| crystal | system | method | remark | ionization energy [eV] | experiment |
|---|---|---|---|---|---|
| ramsdellite-type titania | (100) surface plane, 9.4 Å film | r²SCAN | - | 8.35 | TiO2 (anatase, I41/amd): ionisation energy 7.3 eV (valence band maximum relative to vacuum) |
| ZrP₂O₆F₂ | neutral vacant fluorine site (Va_{F}) in a sheet, 33-atom cell | r²SCAN | doubtful | 6.72 | - |